r2SCAN+U predicts that the (010) facet of manganese metasilicate clinopyroxene (outermost layer MnO₂, subsurface Mn, from the bulk band edges) has an ionization potential of 5.93 eV.

r2SCAN+rVV10 predicts that the (001) surface of NbBr4 (C2/m) (ending in 2 Br over Br, from the bulk band edges) has an ionization potential of 6.45 eV.